crystal, space group, system, functional, remark, result
SrInClBr2, P21/m, "(010) surface, 9.4 Å film", HSE12+SOC, -, CBM depth below vacuum 2.0 eV
HfO7Sc2Si, "Cm, monoclinic", "v_Hf^{0}, 44-atom cell", HSE06, -, computed widest DOS gap near the Fermi level EF 2.924 eV; computed E_gap (HOMO-LUMO) 2.388 eV; net μ_spin per cell 4 Bohr magnetons; maximum spin magnetic moment on a single atom 0.847 Bohr magnetons
GaLa2Pt, "P2_1/m, monoclinic", "(100) slab, 11.4 Å film", r2SCAN, -, density of states N(E) averaged over approximately EF ± 0.2 eV 0.873 states/eV per atom
ordered GeS1.5Se0.5, "Cm, monoclinic", "I_Se, 1 in 6", LDA, doubtful: it includes the strain energy of another functional's geometry, ΔE_sub 0.4 eV